DFT results

Q: What does PBEsol give for Al3BN4 in P-43m, #215?
A: The lowest zone-centre optic mode frequency (negative when imaginary) is 331.4 cm-1.